DFT results

Q: What does transition-state theory on rev-vdW-DF2//r²SCAN+rVV10 (no better than guessing on published processes) give for the initial uptake of tricarbonyl(trimethylenemethane)ruthenium after the inhibitor (dimethylamino)trimethylsilane (100 Pa; a layer with a one-molecule gap in each cell wherever it stays) on bare Pt(111) surface relative to amorphous SiO$_2$ with 4.1 OH nm⁻² (precursor pressure at the surface 10 Pa) (remark: this method missed its lab check on sticking probabilities; first steps on ideal surfaces, not a film's selectivity; one patch of a glass that a learned potential made; the reference surface relaxed to a lower form; the slab has a lower form; this approach missed its lab check on selectivity; uptake on Pt(111) may be too high; uptake on SiO2 is rough)?
A: The orders of magnitude by which uptake on Pt(111) is faster than on SiO$_2$ at 150 °C is 20.2.